First-principles data

transition-state theory on optB88-vdW//r2SCAN+rVV10 (no better than guessing on published processes) predicts that the initial uptake of tetrakis(dimethylamido)zirconium after the inhibitor acetic acid (100 Pa; a layer with a one-molecule gap in each cell wherever it stays) on bare Cu(111) surface relative to amorphous SiO2 with 4.1 OH nm⁻² (10 Pa precursor partial pressure) (remark: r2SCAN+rVV10 missed its lab check on sticking probabilities; first steps on ideal surfaces, not a film's selectivity; one patch of a glass that a learned potential made; the slab has a lower form; this approach missed its lab check on selectivity; uptake on Cu(111) is rough; uptake on SiO2 is rough) has a lg of the substrate-to-substrate uptake rate ratio, Cu(111) divided by SiO2, T = 150 °C of -1.4.